Cd4S3Se in R3m, #160, neutral V_Se (site 1 of 2), 48-atom supercell; HSE12s; theoretical maximum gap around the Fermi energy 1.758 eV; theoretical ε(lowest unoccupied) − ε(highest occupied) 1.758 eV
Sb4Te3 in R-3m, #166; HSE06 hybrid DFT; theoretical ε(lowest unoccupied) − ε(highest occupied) 0.027 eV